Formula	Space group	Functional	Magnetic moment [μ_B/atom]
Pd8Pt2Cu	C2/m	r2SCAN	0.2
Br₄CaPu	C2/m	r2SCAN+rVV10	1.0
Br₈Cu₂PdTl₃	P3̄m1	r2SCAN+rVV10	0.0
CsHfNiS₃	P1̄	r2SCAN	0.0
AlF₆NaRb	P312	r2SCAN	0.1
Mg₄Pt₅V	P4/mmm	r2SCAN	0.0
IrSi₂TcYb	I4̄m2	r2SCAN	0.0
Mn₇NaO₁₂	Im3̄	r2SCAN+U	1.3
Eu₂Li	I4/mmm	r2SCAN	0.0
MnTa3Te8	R3m	r2SCAN+rVV10	0.2
HfMn₃Rh₄	Im3̄m	r2SCAN	1.7
La3MnAlSe7	P63	r2SCAN+rVV10	0.0